Simulation summary

tetragonal NaSr$_{2}$Nb$_{3}$Ru$_{8}$Sn$_{5}$ (space group P4/mmm) was studied in r2SCAN+rVV10, where its total magnetic moment per atom equals 0.00 Bohr magnetons per atom.